First-principles data

Crystal  Space group  Case  Functional  Remark  Result
Zn2TeSe  P-4m2  Ni on Zn's site  r2SCAN+rVV10 with HSE06 band edges  -  emission FWHM at 300 K for hole capture in charge state -1 0.22 eV
cubic Mg3V2Al18  Fd-3m  (100)-oriented surface, outermost layer 4 Al, subsurface Al and, on the other side, outermost layer 2 Al, subsurface MgAl4  r2SCAN  -  averaged surface energy E_surf 1.27 J m-2; mean direction-averaged surface stress (tensile positive) 2.0 N/m
KLiYF5  P21/c  Zr on Y's site  r2SCAN with HSE06 band edges  -  unpaired-spin count for q = +1 0.00; unpaired-spin count for q = 0 1; unpaired-spin count for q = -1 0.00
AgIn(Te0.625S0.375)2  I-42d  random-alloy phase  r2SCAN+rVV10  -  E_mix 22.0 meV/atom; mixing enthalpy interaction parameter 0.188 eV per shared site; theoretical density 5.70 g/cc; departure of the cell volume from Vegard's law (positive if larger) -0.7 %
cubic La2O3  -  lanthanum vacancy migration, ion charge: 3, path: the easiest  HSE06 on a learned potential's paths  -  activation barrier for hopping 2.15 eV
monoclinic Y6C2PSe3  C2/m  (100)-oriented surface, outermost layer YCSe, subsurface Y and, on the other side, outermost layer Y, subsurface PSe  r2SCAN  -  averaged surface energy E_surf 0.73 J m-2; mean direction-averaged surface stress (tensile positive) 1.5 N/m
tetragonal Sr2CoGe2O7  P-421m  (110)-oriented surface, outermost layer GeO, subsurface 2 O, from the bulk band edges  r2SCAN+U  -  ionization potential (IP) 5.38 eV
tetragonal Ti4O5  I4/m  -  r2SCAN+U  -  net magnetization 0.00 μB/atom
ZnBeSi2N4  I-4  Al on Si's site, site 2d at 0 0.5 0.75, in the growth that favours it most  r2SCAN with HSE06 band edges  further charges may be stable  formation energy E_f of the defect with charge 0 for a Fermi level at the top of the valence band 2.49 eV; formation energy E_f of the defect with charge -1 for a Fermi level at the top of the valence band 3.38 eV
tetragonal Nb3Ga2  P4/mbm  (211)-oriented surface, outermost layer half a plane of Nb, subsurface Nb and 2 Ga  r2SCAN  -  surface energy 2.27 J m-2
tetragonal Ba2InGa4Al3  P-4m2  (001)-oriented surface, outermost layer Ba, subsurface Ga  r2SCAN  -  work function 2.00 eV
rhombohedral Y5Hf3N8  R-3m  (10-11)-oriented surface, outermost layer half a plane of Y2Hf2, subsurface 4 N  r2SCAN  -  averaged surface energy E_surf 2.70 J m-2; mean direction-averaged surface stress (tensile positive) -0.7 N/m
triclinic NiV3O8  P1  -  r2SCAN+U  -  cell volume per atom 11.4 A^3/atom
tetragonal BeGeP2  I-42d  substitutional oxygen impurity at the phosphorus site, at the allowed chemical potentials that minimize its formation energy  r2SCAN with HSE06 band edges  -  formation energy E_f of the defect with charge +1 for a Fermi level at the top of the valence band 3.21 eV; formation energy E_f of the defect with charge 0 for a Fermi level at the top of the valence band 3.53 eV; formation energy E_f of the defect with charge -1 for a Fermi level at the top of the valence band 4.58 eV
monoclinic Y2Au5F21  P2/c  (10-2)-oriented surface, outermost layer F, subsurface F and F  r2SCAN  -  energy of occupied surface states above the valence band maximum 0.28 eV; scalar surface stress ½ Tr f (positive if tensile) 0.6 N/m
Ag2Zn  I4/mmm  (001) surface, ending in Ag over Zn  r2SCAN  -  surface relaxation Δz of the outer Ag atoms (relative to the slab center, outward positive) -0.03 Å